DFT results

the reaction Ru(acac)2(CO)2* + O* → Ru(CH3C(O)CHC(CH2)O)(acac)(CO)2* + OH* on Ru(0001), acac: acetylacetonate by rev-vdW-DF2 (remark: this method missed its lab check) => barrier height from the separately adsorbed reactants 1.19 eV
elementary step CCHCHC* + O* → CCHCC* + OH* on Mo(110) by rev-vdW-DF2 (remark: this method missed its lab check) => barrier height from the separately adsorbed reactants 2.22 eV